| crystal | symmetry | method | B_0 [GPa] |
|---|---|---|---|
| As2 Mg2 Pb1 | Pnma | r2SCAN+rVV10 | 37 |
| Pt1 Sb2 Sr4 | I-42d | r2SCAN | 35 |
| Cr1 N2 Ti1 | R-3m | r2SCAN | 280 |
| AlGeSe | R-3m | r2SCAN+rVV10 | 37 |
| Rh1 Se1 Si1 | P21/c | r2SCAN+rVV10 | 144 |
| Na2Nd3Te2Se3 | R3m | r2SCAN | 39 |
| Ni4Nb2O9 | Pnna | r2SCAN+U | 185 |
| S1 Si1 Y1 | P3m1 | r2SCAN | 98 |